Simulation summary

formula & system & theory & remark & binding energy E$_b$ of the oxygen 1s level with respect to the vacuum level of the surface without adsorbates (calibrated to one measured line) [eV] & O 1s chemical shift referenced to the substrate's own O 1s line [eV] & initial-state component of the O 1s binding energy shift with respect to the substrate line [eV] & final-state contribution to the O 1s core-level shift relative to the substrate peak [eV] \\
\hline
amorphous SiO2 with 4.1 OH per nm² & O atom (in a molecule with no bond to the surface; bonded to C and Si) of intact adsorbed Si(nPr)(OMe)3, coverage 0.69 per nm² & r2SCAN ΔSCF on r2SCAN+rVV10 geometries & its lab check passed, but had no case like this; one small patch, and a learned potential made the glass; the surface is metastable, as it has a lower form & 537.89 & -0.32 & -0.53 & 0.21 \\